Calculated properties

monoclinic ZrO2, point defect Ru_Zr, charge +1, spin 3/2, about C1 symmetry, nucleus: O with 1 Ru at 2.04 Å and 3 Zr at 2.19 to 2.34 Å, 2.04 Å from the atom with the most spin / HSE06 / ¹⁷O isotropic hyperfine coupling constant -4.12 MHz / anisotropic part b of the ¹⁷O hyperfine interaction (A∥ = a_iso + 2b) 2.90 MHz / ¹⁷O CQ -3.47 MHz / η_EFG 0.08 / Voronoi spin population of the atom 0.082 electrons / integrated s spin density inside the atomic PAW sphere 0.002 electrons
alpha-Al2O3 in R-3c, C on Al's site next to Zn on Al's site, charge +1, spin 1/2, about C1 symmetry, nucleus: O with 4 Al at 1.87 to 2.02 Å, 2.53 Å from the atom with the most spin / HSE06 / ¹⁷O isotropic hyperfine coupling constant -13.6 MHz / anisotropic part b of the ¹⁷O hyperfine interaction (A∥ = a_iso + 2b) -15.1 MHz / ¹⁷O CQ 1.13 MHz / η_EFG 0.76 / Voronoi spin population of the atom 0.084 electrons / integrated s spin density inside the atomic PAW sphere 0.002 electrons
rutile (TiO2), point defect Mo_Ti, charge 0, spin 1, about C2h symmetry, nucleus: O with 3 Ti at 1.94 to 1.97 Å, 5.44 Å from the atom with the most spin, mean of 2 alike / r2SCAN on HSE06 geometries (remark: in a test radical the isotropic part was over 25% off the all-electron value) / ¹⁷O isotropic hyperfine coupling constant -1.02 MHz / anisotropic part b of the ¹⁷O hyperfine interaction (A∥ = a_iso + 2b) 0.04 MHz
HfO2 in Pca21, Ti on Hf's site next to interstitial H, charge +2, spin 1/2, about C1 symmetry, nucleus: O with 1 Ti at 1.89 Å and 2 Hf at 2.23 to 2.55 Å, 2.23 Å from the atom with the most spin / HSE06 (remark: the electron may be partly the host's own) / ¹⁷O isotropic hyperfine coupling constant -51.8 MHz / anisotropic part b of the ¹⁷O hyperfine interaction (A∥ = a_iso + 2b) -72.6 MHz / ¹⁷O CQ -6.68 MHz / η_EFG 0.48 / Voronoi spin population of the atom 0.457 electrons / integrated s spin density inside the atomic PAW sphere 0.010 electrons